DFT (r2SCAN) predicts that V3Sb2 in C2/m, no. 12 has a heat of formation of -0.24 eV atom⁻¹.
hybrid DFT (HSE06) gives KNaS2O7 in C2, no. 5 a heat of formation of -1.69 eV atom⁻¹.